First-principles data

Task: estimate the hybrid DFT (HSE06) result for FeAcLiH6 (space group P3m1, #156) (-1.5% uniaxial strain along [0001], other dimensions held).
Answer: conduction-band effective mass 0.97 mₑ